Q: What does r2SCAN meta-GGA give for the lead cadmium tin telluride Pb2Cd2SnTe5 (R3m) ((0001) in-plane biaxial strain of +0.75%)?
A: The out-of-plane strain ε⊥ for the (0001) orientation is -0.731 %.